Simulation summary

Ta₄CoRh₅ (P1̄) | r²SCAN | electric field gradient V_zz at Co 1.46 ×10²¹ V/m² | EFG asymmetry parameter η at the Co site 0.35 | abs(C_Q) for Co 14.8 MHz | highest nuclear quadrupole resonance frequency of cobalt 3.13 MHz
Y3Mg2Sb3O14 (R-3m) | r²SCAN | electric field gradient V_zz at Y -7.97 ×10²¹ V/m² | EFG asymmetry parameter η at the Y site 0.63 | electric field gradient V_zz at Sb -15.4 ×10²¹ V/m² | EFG asymmetry parameter η at the Sb site 0.29 | abs(C_Q) for Sb 202 MHz | highest nuclear quadrupole resonance frequency of antimony 59.7 MHz
Ag₂ScSn₃Te₆ (C2/m) | r2SCAN+rVV10 | electric field gradient V_zz at Ag -0.96 ×10²¹ V/m² | EFG asymmetry parameter η at the Ag site 0.51 | electric field gradient V_zz at Sc 1.11 ×10²¹ V/m² | EFG asymmetry parameter η at the Sc site 0.04 | abs(C_Q) for Sc 5.89 MHz | highest nuclear quadrupole resonance frequency of scandium 1.26 MHz
CaNi₂Zn₉ (P6/mmm) | r²SCAN | electric field gradient V_zz at Ca 1.18 ×10²¹ V/m² | EFG asymmetry parameter η at the Ca site 0.00 | abs(C_Q) for Ca 1.17 MHz | highest nuclear quadrupole resonance frequency of calcium 0.250 MHz | electric field gradient V_zz at Ni 2.77 ×10²¹ V/m² | EFG asymmetry parameter η at the Ni site 0.00
Cs2PoI4 (I4/mmm) | r2SCAN+rVV10 | electric field gradient V_zz at I 46.6 ×10²¹ V/m² | EFG asymmetry parameter η at the I site 0.11 | abs(C_Q) for I 776 MHz | highest nuclear quadrupole resonance frequency of iodine 232 MHz
Sc₃FeAl₃Si₂ (P6̄2m) | r²SCAN | electric field gradient V_zz at Al -2.21 ×10²¹ V/m² | EFG asymmetry parameter η at the Al site 0.48 | abs(C_Q) for Al 7.82 MHz | highest nuclear quadrupole resonance frequency of aluminum 2.25 MHz | electric field gradient V_zz at Si -1.89 ×10²¹ V/m² | EFG asymmetry parameter η at the Si site 0.00
CaAc₂TlN (P4/mmm) | r2SCAN+rVV10 | electric field gradient V_zz at Ca -7.14 ×10²¹ V/m² | EFG asymmetry parameter η at the Ca site 0.00 | abs(C_Q) for Ca 7.05 MHz | highest nuclear quadrupole resonance frequency of calcium 1.51 MHz | electric field gradient V_zz at Ac -48.2 ×10²¹ V/m² | EFG asymmetry parameter η at the Ac site 0.26
Y₅ScIn₆ (Immm) | r²SCAN | electric field gradient V_zz at Sc -0.29 ×10²¹ V/m² | EFG asymmetry parameter η at the Sc site 1 | abs(C_Q) for Sc 1.52 MHz | highest nuclear quadrupole resonance frequency of scandium 0.292 MHz
Ta₆CrRu (I4/mmm) | r²SCAN | electric field gradient V_zz at Cr -4.07 ×10²¹ V/m² | EFG asymmetry parameter η at the Cr site 0.00 | abs(C_Q) for Cr 14.8 MHz | highest nuclear quadrupole resonance frequency of chromium 7.38 MHz | electric field gradient V_zz at Ru -0.71 ×10²¹ V/m² | EFG asymmetry parameter η at the Ru site 0.00
KCdRuCl₆ (P312) | r2SCAN+rVV10 | electric field gradient V_zz at Ru 18.6 ×10²¹ V/m² | EFG asymmetry parameter η at the Ru site 0.05 | abs(C_Q) for Ru 206 MHz | highest nuclear quadrupole resonance frequency of ruthenium 61.9 MHz | electric field gradient V_zz at Cl 13.4 ×10²¹ V/m² | EFG asymmetry parameter η at the Cl site 0.83
Fe₆RhPd₁₂ (R3̄) | r²SCAN | electric field gradient V_zz at Fe 2.15 ×10²¹ V/m² | EFG asymmetry parameter η at the Fe site 0.97 | electric field gradient V_zz at Rh -1.92 ×10²¹ V/m² | EFG asymmetry parameter η at the Rh site 0.00
Sr3Ni2Si3 (Cmcm) | r²SCAN | electric field gradient V_zz at Ni -2.45 ×10²¹ V/m² | EFG asymmetry parameter η at the Ni site 0.65 | abs(C_Q) for Ni 9.61 MHz | highest nuclear quadrupole resonance frequency of nickel 5.13 MHz
CsCaI₂Cl (P4/mmm) | r2SCAN+rVV10 | electric field gradient V_zz at Cs -0.105 ×10²¹ V/m² | EFG asymmetry parameter η at the Cs site 0.00 | abs(C_Q) for Cs 0.0087 MHz | highest nuclear quadrupole resonance frequency of cesium 0.0019 MHz | electric field gradient V_zz at Ca -2.87 ×10²¹ V/m² | EFG asymmetry parameter η at the Ca site 0.00
CaMn₄P₁₂ (Im3̄) | r²SCAN | electric field gradient V_zz at Ca 0.00 ×10²¹ V/m² | electric field gradient V_zz at Mn -2.64 ×10²¹ V/m² | EFG asymmetry parameter η at the Mn site 0.00 | abs(C_Q) for Mn 21.1 MHz | highest nuclear quadrupole resonance frequency of manganese 6.33 MHz | electric field gradient V_zz at P -6.61 ×10²¹ V/m²
MgCr₂O₄ (magnesium chromite) (Fd3̄m) | r2SCAN+U | electric field gradient V_zz at Mg 0.124 ×10²¹ V/m² | EFG asymmetry parameter η at the Mg site 0.99 | abs(C_Q) for Mg 0.599 MHz | highest nuclear quadrupole resonance frequency of magnesium 0.159 MHz | electric field gradient V_zz at Cr -0.86 ×10²¹ V/m² | EFG asymmetry parameter η at the Cr site 0.29
GaSbO₄ (gallium antimonate) (I4₁md) | r²SCAN | electric field gradient V_zz at Ga 2.81 ×10²¹ V/m² | EFG asymmetry parameter η at the Ga site 0.16 | abs(C_Q) for Ga 11.6 MHz | highest nuclear quadrupole resonance frequency of gallium 5.84 MHz | electric field gradient V_zz at Sb 6.73 ×10²¹ V/m² | EFG asymmetry parameter η at the Sb site 0.81